Computed values

We ran ωB97X-D3(BJ) on gaseous MoH2Cl3⁺ (triplet, rearranged, cation of: trichlorodihydridomolybdenum) and found that its zero point energy (ZPE) is 0.530 eV, its harmonic frequency of the softest vibrational mode is 79 cm⁻¹ and its highest harmonic frequency is 3698 cm⁻¹.

When the reaction Ru(CH2CHCHCH2)(PhEt)* + O* → Ru(CH2CHCHCH)(PhEt)* + OH* on Ru(0001) (PhEt: ethylbenzene) is calculated with optB88-vdW//rev-vdW-DF2 (remark: this method puts whole depositions too far uphill), the energy change of the surface reaction, each species adsorbed on its own is -0.16 eV.

When wurtzite Al₀.₂₅₀Ga₀.₇₅₀N, 180° domain wall, (11-20) wall plane (the armchair inversion boundary, one random arrangement of 240 sites) is calculated with HSE06 on r2SCAN+rVV10 geometries (remark: not checked against measurements), the domain wall formation energy (DWE) is 359 mJ/m² and the mean barrier for uniform one-step translation of the domain wall without kinks or nuclei is 342 mJ/m².

We ran r2SCAN+rVV10 on polar o-ZrO₂ with 6.25% of the cations replaced by Ca and 3.12% of the O sites left vacant as compensation (stress-free, one quasi-random Zr30Ca2O62 cell, uniform polarization reversal with oxygen crossing the cation planes, through Pbcm) (remark: the polar phase is strongly distorted) and found that its mean anion displacement between the two polarization states, relative to the cations is 0.862 Å and its Z* of an anion averaged over its travel is -1.97 e.

We ran transition-state theory on rev-vdW-DF2//r2SCAN+rVV10 on the reaction [C2H3O2]H* + HfCl4 → [C2H3O2]HfCl3* + HCl at a full inhibitor layer of acetic acid (bound by AcOH + OH* → C2H3O2* + H2O; 3.9 per nm²) on a-Ta₂O₅ with an OH site density of 4.7 sites/nm² (1.27 nm² cell, gas at 10 Pa) (remark: not checked against measurements; an unconfirmed saddle; one patch of a glass that a learned potential made; the slab has a lower form; with estimated vibrations) and found that its log10 of the net rate per site in s⁻¹ at 150 °C, for this reaction in the absence of competing ones is -1.9, its log10 of the net rate per site in s⁻¹ at 250 °C, for this reaction in the absence of competing ones is 0.9 and its log10 of the net rate per site in s⁻¹ at 350 °C, for this reaction in the absence of competing ones is 2.3.

When an adlayer of atomic F on Pt(111) (1.29 nm² cell) is calculated with harmonic free energies on rev-vdW-DF2 (remark: rough, and ignores reactions), the equilibrium coverage at 200 °C and 10 Pa F₂ is 14.8 per nm², the equilibrium coverage at 300 °C and 10 Pa F₂ is 14.8 per nm² and the equilibrium coverage at 400 °C and 10 Pa F₂ is 14.8 per nm².

We ran binary-encounter-Bethe (BEB) theory on Hartree-Fock orbitals with an ωB97M-V threshold on gaseous Bi(SiH3)2 (name: bis(silyl)bismuth) (remark: not checked against measurements) and found that its electron-impact total ionization cross section (TICS) at 8 eV is 0.0708 Å², its electron-impact total ionization cross section (TICS) at 10 eV is 0.760 Å², its electron-impact total ionization cross section (TICS) at 12 eV is 2.12 Å², its electron-impact total ionization cross section (TICS) at 15 eV is 4.42 Å², its electron-impact total ionization cross section (TICS) at 20 eV is 7.99 Å² and its electron-impact total ionization cross section (TICS) at 30 eV is 12.3 Å².

We ran optB88-vdW//rev-vdW-DF2 on the reaction PhEt* → cyclo[C(CHCH3)CHCHCHCHCH]* + H* on Mo(111) (PhEt: ethylbenzene) (remark: the same calculation in rev-vdW-DF2 missed its lab check) and found that its ETS − EIS, with the adsorbed reactant as initial state is 0.30 eV and its ETS relative to the gas-phase reactant is -1.58 eV.